Simulation summary

* AlScO3 in R-3c, at 20 GPa: DFT-PBEsol electron effective mass 2.00 mₑ
* BeSeO4 in I-4, at the lattice parameters of BeSO4: MACE-MPA-0 (machine-learned potential) bulk modulus K 54 GPa
* Ruddlesden-Popper TiSr2O4, at 2 GPa: GLLB-SC (remark: doubtful) electron effective mass 0.77 mₑ
* Ti2SrBaO6 in P4/mmm, biaxially strained by +0.75% in the (001) plane: DFT (LDA) electron effective mass 0.54 mₑ
* LaTiAl4 in P6/mmm: PET-MAD-S 1.6 (machine-learned potential) lowest q = 0 optical phonon frequency ν_opt (minus sign if imaginary) 103.5 1/cm
* ordered BaTe0.25Se0.75 in Pm-3m: DFT (LDA) ΔEf -2.14 eV atom⁻¹
* Ga2AlSb3 in I-4m2: DFT (LDA) bulk modulus K 56 GPa
* CuF in I4/mmm: DFT-r2SCAN lattice parameter along the a axis 3.015 Å, lattice parameter c 10.23 Å, calculated density 5.896 g cm⁻³, avg. NN distance rNN 2.152 Å, shortest Cu nearest-neighbor distance 2.152 Å
* SiGe2P4 in P21/m: DFT (LDA) cell volume per atom 22.4 Å³ per atom
* MgSn2Cd3O6 in P4mm: MACE-MPA-0 (machine-learned potential) (remark: doubtful: it includes the strain energy of another functional's geometry) ΔEf -1.23 eV atom⁻¹
* ordered W0.75Mo0.25O3 in P4/mmm, uniaxially strained by -3% along [100]: DFT-PBEsol (remark: doubtful: the gap is so narrow that the bands may be crossed or inverted) calculated Eg 0.13 eV
* AlIn2P2Sb in Imm2, biaxially strained by -2% in the (001) plane: DFT-PBEsol longest Al bond length in the first coordination shell 2.607 Å, strain perpendicular to the (001) plane 2.149 %